[r2SCAN meta-GGA] Pt3CoLa2Ge4 [P-4m2]: relative change in magnetic moment per unit volumetric strain, (dM/M)/(dV/V) = 0.91, bulk modulus B = 128 GPa
[r2SCAN meta-GGA] ScMgRh [I4mm]: mean atomic volume = 18.4 Å3/atom
[r2SCAN meta-GGA] ZnMnZrS4 [Imma]: mean atoms-in-molecules (AIM) charge on Zn = 1.00 e, mean atoms-in-molecules (AIM) charge on Mn = 1.30 e, mean atoms-in-molecules (AIM) charge on Zr = 2.22 e, mean atoms-in-molecules (AIM) charge on S = -1.13 e
[HSE06 hybrid DFT] TiK2I2Br4 [C2/m]: calculated E_g (direct) = 2.29 eV, calculated SOC-corrected band gap = 2.03 eV, calculated minimum direct band gap with spin-orbit coupling = 2.04 eV